| Formula | Symmetry | Case | Functional | Result | measured |
|---|---|---|---|---|---|
| higher manganese silicide Mn4Si7 | - | without spin polarization | DFT-r2SCAN | calculated density 5.42 g/cm³; E_coh per atom 4.38 eV per atom | Mn4Si7 (tetragonal Mn4Si7 type, P-4c2): density = 5.186 g/cm³ |
| CaRuGe2 | P21/m | no spin | DFT-r2SCAN | calculated density 6.01 g/cm³; E_coh per atom 4.57 eV per atom; electronic DOS g(E_F) 0.409 per eV per atom | - |
| γ-SeO2 | No. 26 | - | r²SCAN+rVV10 | calculated density 4.42 g/cm³; formation energy with respect to competing phases -193 meV atom⁻¹; E_coh per atom 3.55 eV per atom | SeO2 (downeyite, P42/mbc): density = 4.161 g/cm³ (X-ray) |
| HfCO4 | No. 2 | - | r²SCAN+rVV10 | calculated density 5.66 g/cm³; formation energy with respect to competing phases 49 meV atom⁻¹; E_coh per atom 6.87 eV per atom | - |
| tetragonal MnCuAs | P4/nmm | - | DFT-r2SCAN | calculated density 7.09 g/cm³; formation energy with respect to competing phases 54 meV atom⁻¹; E_coh per atom 3.57 eV per atom; electronic DOS g(E_F) 0.13 per eV per atom | - |
| Cu2Hg2SiSe5 | No. 9 | - | r²SCAN+rVV10 | calculated density 6.73 g/cm³; formation energy with respect to competing phases 41 meV atom⁻¹; E_coh per atom 3.09 eV per atom | - |
| KGaTe2 | No. 140 | - | DFT-r2SCAN | calculated density 4.63 g/cm³; formation energy with respect to competing phases -41 meV atom⁻¹; E_coh per atom 2.90 eV per atom | - |
| GdBi3O6 | No. 2 | - | r²SCAN+rVV10 | calculated density 9.21 g/cm³; formation energy with respect to competing phases 44 meV atom⁻¹; E_coh per atom 4.83 eV per atom | - |
| PdPtZn2 | No. 123 | - | DFT-r2SCAN | calculated density 12.80 g/cm³; formation energy with respect to competing phases 9 meV atom⁻¹; electronic DOS g(E_F) 0.19 per eV per atom | - |
| AuGaHfO3 | No. 2 | - | DFT-r2SCAN | calculated density 10.32 g/cm³; formation energy with respect to competing phases 119 meV atom⁻¹; E_coh per atom 5.91 eV per atom; electronic DOS g(E_F) 0.04 per eV per atom | - |
| SrAg2As2O7 | No. 1 | - | DFT-r2SCAN | calculated density 5.25 g/cm³; E_coh per atom 4.23 eV per atom | - |
| GeRuSiO6 | No. 102 | - | DFT-r2SCAN | calculated density 5.95 g/cm³; formation energy with respect to competing phases 99 meV atom⁻¹; E_coh per atom 5.46 eV per atom | - |
| YInW2N6 | No. 14 | - | DFT-r2SCAN | calculated density 7.55 g/cm³; formation energy with respect to competing phases 46 meV atom⁻¹; E_coh per atom 5.85 eV per atom | - |
| Al2ZrO5 | No. 2 | - | DFT-r2SCAN | calculated density 4.01 g/cm³; formation energy with respect to competing phases 78 meV atom⁻¹; E_coh per atom 6.78 eV per atom | - |
| Y6C3N2 | No. 12 | - | r²SCAN+rVV10 | calculated density 5.14 g/cm³; formation energy with respect to competing phases 77 meV atom⁻¹; E_coh per atom 6.30 eV per atom; electronic DOS g(E_F) 0.25 per eV per atom | - |
| Hg3Cd4Te6I2 | No. 8 | - | r²SCAN+rVV10 | calculated density 6.44 g/cm³; formation energy with respect to competing phases 30 meV atom⁻¹; E_coh per atom 2.08 eV per atom | - |